Compound	Case	Method	Mo-H distance in the transition state (breaking bond) [Å]	Magnitude of the transition state's imaginary frequency (rigid slab) [cm-1]	Net Bader charge on the adsorbate in the transition state [e]	Zero-point correction to the forward barrier [eV]
reaction MoH2Cp2* → MoHCp2* + H* on Si-terminated tetragonal MoSi2(112) precovered with 3.6 N(CH3)2 per nm²	surface cell area 1.65 nm²	rev-vdW-DF2	2.15	914	0.02	-0.06